Calculated properties

Within GGA-PBEsol, AuLiTe4 [#13] is found to have a calculated band gap of 0.00 eV.

Within r2SCAN meta-GGA, Bi2IrCoO6 [P4mm] is found to have a net magnetic moment of 0.38 μB/atom.